Calculated properties

According to r²SCAN, amorphous In38Zn36Al26 oxide (remark: a learned potential made the glass) has a total dielectric constant (electronic + ionic) of 12.0.
According to r²SCAN, amorphous Si57Al30Ca13 oxide (remark: a learned potential made the glass) has a total dielectric constant (electronic + ionic) of 6.46.